Simulation summary

Pd2SiGe (Pmc21, orthorhombic) by SevenNet-0 (machine-learned potential) → lowest optical phonon at the zone centre (negative if imaginary) 52.67 cm⁻¹
hexagonal WSi2 by PBE → lowest optical phonon at the zone centre (negative if imaginary) 150.5 cm⁻¹
C11b NbSi2, +1% biaxial strain in the (001) plane, other dimensions held by LDA → lowest optical phonon at the zone centre (negative if imaginary) 254.1 cm⁻¹
HfZrNb2N4 (P2/m) by SevenNet-0 (machine-learned potential) → lowest optical phonon at the zone centre (negative if imaginary) -165.2 cm⁻¹
CuMo3 (R-3m) by SevenNet-0 (machine-learned potential) → lowest optical phonon at the zone centre (negative if imaginary) 47.45 cm⁻¹
GaLu3O6 (Cm, monoclinic) by PBE → lowest optical phonon at the zone centre (negative if imaginary) 55.77 cm⁻¹
GeSiO4 (Cmmm, orthorhombic), +1.5% shear strain between [010] and [100] by PBE → lowest optical phonon at the zone centre (negative if imaginary) 186.0 cm⁻¹, mean electronic relative permittivity 3.943
hexagonal diamond Sn (P63/mmc) by GFN1-xTB (tight binding) → lowest optical phonon at the zone centre (negative if imaginary) 22.13 cm⁻¹
Sn3SiGe4 (P3m1, trigonal), -1.5% biaxial strain in the (11-20) plane, other dimensions held by PBE → lowest optical phonon at the zone centre (negative if imaginary) 27.30 cm⁻¹
Pt2Si (I4/mmm), +2.4% biaxial strain in the (110) plane by MACE-MPA-0 (machine-learned potential) (remark: doubtful) → lowest optical phonon at the zone centre (negative if imaginary) 130.5 cm⁻¹
Hf2ZrSe3Te3 (P3m1, trigonal) by PBE+D3(BJ) → lowest optical phonon at the zone centre (negative if imaginary) 20.68 cm⁻¹
KNaAl2Te4 (I422, tetragonal), +1.5% uniaxial strain along [001] by r2SCAN → lowest optical phonon at the zone centre (negative if imaginary) 21.83 cm⁻¹
δ-AuSn, -1.5% biaxial strain in the (11-20) plane by PBEsol → lowest optical phonon at the zone centre (negative if imaginary) 51.82 cm⁻¹
MgCoO2 (Pmc21, orthorhombic) by rigid-ion Morse (force field) (remark: not the ground state) → lowest optical phonon at the zone centre (negative if imaginary) 95.68 cm⁻¹
HfTiO4 (I-4m2), +1% uniaxial strain along [001] by PET-OMAD-S (machine-learned potential) → lowest optical phonon at the zone centre (negative if imaginary) -73.39 cm⁻¹
ScAlN2 (P-3m1, trigonal), -0.75% biaxial strain in the (0001) plane by PET-OMAD-S (machine-learned potential) → lowest optical phonon at the zone centre (negative if imaginary) 123.9 cm⁻¹
PbGe7 (Pmm2, orthorhombic) by GFN1-xTB (tight binding) → lowest optical phonon at the zone centre (negative if imaginary) 32.05 cm⁻¹
CrTeO6 (P4/mbm, tetragonal) by PET-OMat-S (machine-learned potential) → lowest optical phonon at the zone centre (negative if imaginary) -248.1 cm⁻¹
PdTe2 (Pa-3, cubic) by PET-MAD-S 1.6 (machine-learned potential) → lowest optical phonon at the zone centre (negative if imaginary) 51.92 cm⁻¹
NaInBr4 (P3m1, trigonal), -1% uniaxial strain along [11-20] by PBE+D3(BJ) → lowest optical phonon at the zone centre (negative if imaginary) 31.16 cm⁻¹
TaTiN2 (Imm2) by PBE → lowest optical phonon at the zone centre (negative if imaginary) 139.6 cm⁻¹
BaGa2ZrO6 (P4/mmm, tetragonal) by PET-OMat-S (machine-learned potential) → lowest optical phonon at the zone centre (negative if imaginary) -283.9 cm⁻¹
HfZrO4 (Cmmm, orthorhombic), -1.5% biaxial strain in the (001) plane by PBEsol → lowest optical phonon at the zone centre (negative if imaginary) 85.45 cm⁻¹, mean electronic relative permittivity 4.960, long-wavelength refractive index (mean over directions) 2.227
SiGe (P3m1, trigonal), at 1 GPa by GFN1-xTB (tight binding) → lowest optical phonon at the zone centre (negative if imaginary) 46.45 cm⁻¹